With r2SCAN with HSE06 band edges, we obtain for Be substituting for C (Be_C) in 4H-SiC (site 2a: 0 0 0.19) (remark: further charges may be stable) an Ec − ε(0/−) of 1.32 eV, an ε(−/2−) − Ev of 2.42 eV and an Ec − ε(−/2−) of 0.72 eV. Experimentally, SiC (phase not stated) has a defect level above the valence band of 0.42 eV (8e+16 carriers per cm³, for Be, 100 to 400 K, acceptor, electrical measurements) and a defect level above the valence band of 0.42 eV (for Be, Hall mobility, acceptor, one of two levels of double acceptor, simplified analysis, Hall measurements). With DD-RSH-CAM, we obtain for Ta substituting for Sn (Ta_Sn) in tetragonal rutile SnO2 (remark: further charges may be stable) an Ec − ε(+/0) of 0.03 eV.